{"compound": "InSb₂O₄Br", "space_group": "No. 123", "method": "r2SCAN meta-GGA", "onset of strong absorption (10 per μm) [eV]": 3.143, "reflectance at 589 nm [%]": 20.67, "refractive index at 589 nm": 2.667, "extinction coefficient at 589 nm": 0.033, "refractive index at 193 nm": 1.796, "extinction coefficient at 193 nm": 2.138}
{"compound": "MgSn₂S₂Se", "space_group": "No. 139", "system": "on the lattice of MgPb2S2Se", "method": "r2SCAN meta-GGA", "onset of strong absorption (10 per μm) [eV]": 1.818, "reflectance at 589 nm [%]": 43.98, "refractive index at 589 nm": 4.565, "extinction coefficient at 589 nm": 1.276, "refractive index at 193 nm": 1.487, "extinction coefficient at 193 nm": 1.742}
{"compound": "RbK₂OCl", "space_group": "No. 127", "method": "HSE06 hybrid DFT", "onset of strong absorption (10 per μm) [eV]": 5.164, "reflectance at 589 nm [%]": 6.097, "refractive index at 589 nm": 1.656, "extinction coefficient at 589 nm": 0.010, "refractive index at 193 nm": 1.737, "extinction coefficient at 193 nm": 0.234}
{"compound": "AlSb₂O₄Br", "space_group": "No. 123", "method": "M11", "onset of strong absorption (10 per μm) [eV]": 8.212, "reflectance at 589 nm [%]": 10.42, "refractive index at 589 nm": 1.953, "extinction coefficient at 589 nm": 0.000, "refractive index at 193 nm": 2.231, "extinction coefficient at 193 nm": 0.000}
{"compound": "CsInF2Cl2", "space_group": "P4/mmm", "method": "mBJ", "onset of strong absorption (10 per μm) [eV]": 7.114, "reflectance at 589 nm [%]": 4.276, "refractive index at 589 nm": 1.521, "extinction coefficient at 589 nm": 0.000, "refractive index at 193 nm": 1.759, "extinction coefficient at 193 nm": 0.068}
{"compound": "Rb₂NaAsCl₆", "space_group": "No. 225", "method": "TASK", "onset of strong absorption (10 per μm) [eV]": 4.259, "reflectance at 589 nm [%]": 8.228, "refractive index at 589 nm": 1.804, "extinction coefficient at 589 nm": 0.000, "refractive index at 193 nm": 2.470, "extinction coefficient at 193 nm": 0.482}
{"compound": "PbAg₂Se₂", "space_group": "No. 139", "method": "HSE12s", "onset of strong absorption (10 per μm) [eV]": 1.454, "reflectance at 589 nm [%]": 42.63, "refractive index at 589 nm": 4.184, "extinction coefficient at 589 nm": 1.516, "refractive index at 193 nm": 1.521, "extinction coefficient at 193 nm": 1.575}
{"compound": "α-NaAlO₂", "space_group": "No. 166", "expt.": "NaAlO2 (Pna21): refractive index = 1.566 (at 589 nm)", "method": "CAM-B3LYP", "onset of strong absorption (10 per μm) [eV]": 10.43, "reflectance at 589 nm [%]": 4.254, "refractive index at 589 nm": 1.520, "extinction coefficient at 589 nm": 0.000, "refractive index at 193 nm": 1.584, "extinction coefficient at 193 nm": 0.000}